Simulation summary

Compound, Symmetry, Case, Theory, Result, experimental value
Hf15TcO32, P1, -, DFT (r2SCAN), volume per atom 12 Å3/atom, -
Th, Fm-3m, (331) surface, r2SCAN+rVV10, workfunction 3.2 eV, Th (Fm-3m): work function = 3.42 eV (thermionic)
Ba3Ta2O7, I4/mmm, -, DFT (r2SCAN), ΔE_f -3.1 eV/atom, -
FeSi2, Cmce, -, DFT (r2SCAN), ΔE_f -0.3 eV/atom, "formation enthalpy = -18.6 kcal/mol, or -0.269 eV/atom (298 K)"
HfZr3O, R3, -, DFT (r2SCAN), net spin moment 0.0 μB/atom, -
V2TiO4, Fd-3m, -, hybrid DFT (HSE06), ΔE_f -2.8 eV/atom, -
Ru7Co, P-6m2, "(0001) surface, slab: large", RPBE, CO adsorption energy (RPBE) -1.668 eV, -
Ga2TiMg, P4/mmm, (103) surface, DFT (r2SCAN), workfunction 4.3 eV, -
Ca2P2S6, P21/c, -, DFT (r2SCAN), volume per atom 22 Å3/atom, -
Ti2AgSi2, C2/m, -, DFT (r2SCAN), net spin moment 0.0 μB/atom, -
ReNb2B2, P4/mbm, (211) surface, DFT (r2SCAN), E_surf 3.2 J/m^2, -
rock-salt LuBi, Fm-3m, (100) surface, r2SCAN+rVV10, workfunction 4.0 eV, -
AgLaO2, R-3m, -, hybrid DFT (HSE06), computed bandgap 4.2 eV, -
Zn2CdS3, Cc, -, G₀W₀@r2SCAN, computed G0W0 band gap 3.15 eV, -
Co4Ga3Ge, Im-3m, "(110) surface, slab: large", RPBE, oxygen adsorption energy calculated with the RPBE functional 0.368 eV, -
Al2Pt3Sr, P6/mmm, -, DFT (r2SCAN), D_calc 11.03 g/cm3; decomposition energy ΔE_d (compound minus competing phases) -37 meV/atom; E_coh per atom 5.44 eV/atom; N(E_F) 0.22 per eV per atom, -
ZnTlAsO4, P21, -, hybrid DFT (HSE06), ΔE_f -1.4 eV/atom, -
In2CuSc, Cmcm, -, r2SCAN+rVV10, net spin moment 0.0 μB/atom, -
Sc5Rh2, C2/c, -, DFT (r2SCAN), elongation of the equilibrium morphology 1.04; Wulff shape flatness 1.01; area fraction of the dominant facet family in the Wulff shape 20 %; ⟨γ⟩_Wulff 1.336 J/m^2; energy of formation of a 5 nm nanocrystal -0.399 eV/atom; sphericity of the Wulff shape 0.95, -
CaCrO4, I41/amd, -, "the study of doping limits (r2SCAN, against HSE06's band edges)", E_C − E_F at the n-type doping limit -1.18 eV; p-type Fermi level limit above E_v 1.44 eV, -
MgTa2N4, Cmcm, -, G₀W₀@r2SCAN (with r2SCAN's spin-orbit coupling added), computed G0W0+SOC direct band gap 1.80 eV; computed energy difference between the lowest direct and fundamental quasiparticle gaps (G₀W₀ including spin–orbit coupling) 0.55 eV, -
BaYF5, C2/c, (110) surface, DFT (r2SCAN), E_surf 0.6 J/m^2, -
ZnGa2GeN4, I-42m, -, DFT (r2SCAN), B_0 192 GPa, -
Sc3SbTe3, I4132, (100) surface, DFT (r2SCAN), ΔE_ads of undissociated NH3 at the r²SCAN level -1.19 eV, -